Computed values

According to DFT-LDA, Ga3AlPAs3 (space group Pmm2, orthorhombic) (remark: doubtful: it includes the strain energy of another functional's geometry) has a ΔEf of -0.4 eV/atom.

According to SG4, Ba2HfS2Se2 (space group I4/mmm) (+1.2% biaxial strain in the (001) plane) (remark: without LO-TO splitting) has an ω_max(Γ) of 336 cm⁻¹.

According to r2SCAN meta-GGA, Ti6O (space group P-31m) (+2% uniaxial strain along [11-20], other dimensions held) has a theoretical Eg of 0.0 eV.

At the r2SCAN+D3(BJ) level, PSI (space group C2/m, monoclinic) shows a D_calc of 4.047 g/cm^3, a mean nearest-neighbour (NN) spacing of 2.365 angstrom, an a of 12.86 angstrom, a lattice parameter b of 3.739 angstrom, a c-axis length of 8.536 angstrom and a β (conventional cell) of 130.6 deg.